Simulation summary

According to r²SCAN, HoReB4 (Pbam, #55) has a bulk modulus of 244 GPa.
At the r2SCAN+U level, Mn35Sb2O40 (P-1, #2) shows a bulk modulus of 144 GPa.
At the r²SCAN level, Pt8AsTe7 (R3m) shows a bulk modulus of 50 GPa.
At the PBEsol level, TaTeSe (P-3m1, #164) shows a bulk modulus of 34 GPa.
At the r2SCAN+U+rVV10 level, Ba4Fe6O12Te (I-43m, #217) shows a bulk modulus of 67 GPa.
According to r2SCAN+rVV10, ZnInGa2As3Te (Pmn2_1, #31) has a bulk modulus of 64 GPa.
According to r²SCAN, Ta4Mo2Ni16Ge7 (I4/mmm, #139) has a bulk modulus of 209 GPa.
At the r²SCAN level, CaZr2ON2 (P4/nmm, #129) shows a bulk modulus of 193 GPa.
According to r²SCAN, Ti6Sn2O (P-3m1, #164) has a bulk modulus of 132 GPa.
According to r²SCAN, Y3ScO6 (R-3, #148) has a bulk modulus of 156 GPa.
According to r²SCAN, InTa8B2Te8 (Cm, #8) has a bulk modulus of 26 GPa.
At the r²SCAN level, Ni3InN (Cmcm, #63) shows a bulk modulus of 154 GPa.